{"formula": "L21 YCu₂In", "xc": "PET-OMAD-S (machine-learned potential)", "incompressibility [GPa]": 90}
{"formula": "Li2CN2", "sg": "I4/mmm", "case": "+1% uniaxial strain along [001]", "xc": "r²SCAN", "directional harmonic mean hole mass ⟨1/m_h*⟩⁻¹ [m₀]": 1.119, "strain energy [meV per atom]": 0.392, "uniaxial tensile stress (negative in compression) [GPa]": 1.158}